Calculated properties

C10H10F2S2 [P-1] by r²SCAN+rVV10 -> average atomic basin volume of carbon from Bader analysis 9.3 Å^3, average atomic basin volume of hydrogen from Bader analysis 6.3 Å^3, average atomic basin volume of sulfur from Bader analysis 25.9 Å^3, average atomic basin volume of fluorine from Bader analysis 14.9 Å^3
Sn2Y2Sr2O [I4/mmm] by r2SCAN -> plasma frequency 1.03 eV, rms electron group velocity at E_F 4.57 ×10⁵ m/s, ρλ 244 ×10⁻¹⁶ Ω m², lowest free-carrier plasma energy 0.31 eV, largest intraband plasma frequency 1.25 eV, product of bulk resistivity and mean free path (ρ_0λ) along the optimal axis 174 ×10⁻¹⁶ Ω m²